P1 Pt3 Sr1 in I4mm by MACE-MPA-0 (machine-learned potential) (remark: without LO-TO splitting) => maximum zone-center phonon frequency (no LO-TO splitting) 362 cm⁻¹
Pb2 S1 Se3 Sn2 in Pmm2 by BEEF-vdW (remark: without LO-TO splitting) => maximum zone-center phonon frequency (no LO-TO splitting) 185 cm⁻¹
Cd1 O6 Si1 Y2 in R3̄ by SevenNet-l3i5 (machine-learned potential) (remark: without LO-TO splitting) => maximum zone-center phonon frequency (no LO-TO splitting) 692 cm⁻¹
B1 Ga1 In1 P3 in P3m1 by DFT-PBEsol (remark: without LO-TO splitting) => maximum zone-center phonon frequency (no LO-TO splitting) 723 cm⁻¹
S2 Ti1 in R3m by DFT (LDA) (remark: without LO-TO splitting) => maximum zone-center phonon frequency (no LO-TO splitting) 387 cm⁻¹
TaCuSi2 in P4/nmm, on the lattice of HfCuSi2 by PET-OMat-S (machine-learned potential) (remark: without LO-TO splitting) => maximum zone-center phonon frequency (no LO-TO splitting) 312 cm⁻¹
InGa2NAs2 in Imm2 by DFT-r2SCAN (remark: without LO-TO splitting) => maximum zone-center phonon frequency (no LO-TO splitting) 443 cm⁻¹
Sb1 Te5 in P2/m, (001) in-plane biaxial strain of +1% by DFT (LDA) (remark: without LO-TO splitting) => maximum zone-center phonon frequency (no LO-TO splitting) 143 cm⁻¹
Cs1 I6 In2 La1 in R3, (0001) in-plane biaxial strain of +1.6% by DFT-PBEsol (remark: without LO-TO splitting) => maximum zone-center phonon frequency (no LO-TO splitting) 128 cm⁻¹
Nb1 Re2 Zr1 in P4/mmm, shear strain of +3.38% between the [100] and [001] directions by PET-OMAD-S (machine-learned potential) (remark: without LO-TO splitting) => maximum zone-center phonon frequency (no LO-TO splitting) 265 cm⁻¹
In1 O2 Ti4 Zn1 in P6̄m2 by MACE-MPA-0 (machine-learned potential) (remark: without LO-TO splitting) => maximum zone-center phonon frequency (no LO-TO splitting) 337 cm⁻¹
Cd2Cl3Br in Pmm2 by DFT (LDA) (remark: without LO-TO splitting) => maximum zone-center phonon frequency (no LO-TO splitting) 254 cm⁻¹
Al1 Fe1 Mn2 in F4̄3m by DFT-PBEsol (remark: doubtful; without LO-TO splitting) => maximum zone-center phonon frequency (no LO-TO splitting) 383 cm⁻¹
Ga1 Li2 in Cmcm, under uniaxial strain of +1% in the [010] direction by DFT-r2SCAN (remark: without LO-TO splitting) => maximum zone-center phonon frequency (no LO-TO splitting) 419 cm⁻¹
CdHg4Se3Te2 in Imm2 by optB88-vdW (remark: without LO-TO splitting) => maximum zone-center phonon frequency (no LO-TO splitting) 177 cm⁻¹
Hf3 Se8 Zr1 in P3̄m1 by r²SCAN+rVV10 (remark: without LO-TO splitting) => maximum zone-center phonon frequency (no LO-TO splitting) 267 cm⁻¹